Simulation summary

With DFT (r2SCAN), we obtain for monoclinic Cd3PbSe2S2 (C2) (+4.5% shear strain between [001] and [010]) an E_strained − E_unstrained of 2.078 meV atom⁻¹ and a τ_shear of 0.520 GPa. Calculations on trigonal Th2N2Se (P-3m1) (-1% uniaxial strain along [1-100]) with DFT-PBEsol yield an E_strained − E_unstrained of 0.924 meV atom⁻¹ and a σ (uniaxial, tension positive) of -1.454 GPa. With PET-OMAD-S (machine-learned potential), we obtain for orthorhombic Al3P2As (Imm2) (+1.6% biaxial strain in the (001) plane) an E_strained − E_unstrained of 3.641 meV atom⁻¹ and a direction-averaged in-plane stress σip (positive for tension) of 1.700 GPa. Calculations on cubic SnCoMnTi (F-43m) (-1.5% biaxial strain in the (001) plane) with DFT (r2SCAN) yield an E_strained − E_unstrained of 7.462 meV atom⁻¹ and a direction-averaged in-plane stress σip (positive for tension) of -5.914 GPa. Calculations on Si (C2/m) (+4.5% biaxial strain in the (001) plane, other dimensions held) with SCC-DFTB (tight binding) yield an E_strained − E_unstrained of 50.92 meV atom⁻¹ and a direction-averaged in-plane stress σip (positive for tension) of 7.853 GPa. Calculations on wurtzite BeO (P63mc) (+2% biaxial strain in the (10-10) plane) with DFT (r2SCAN) yield an E_strained − E_unstrained of 7.965 meV atom⁻¹ and a direction-averaged in-plane stress σip (positive for tension) of 9.535 GPa. Calculations on triclinic Bi4O7 (P-1) (+1.5% biaxial strain in the (100) plane) with SevenNet-l3i5 (machine-learned potential) yield an E_strained − E_unstrained of 3.282 meV atom⁻¹ and a direction-averaged in-plane stress σip (positive for tension) of 2.082 GPa. With PET-MAD-S 1.6 (machine-learned potential), we obtain for WC-type TaN (+1.5% biaxial strain in the (10-10) plane) an E_strained − E_unstrained of 9.680 meV atom⁻¹ and a direction-averaged in-plane stress σip (positive for tension) of 9.271 GPa.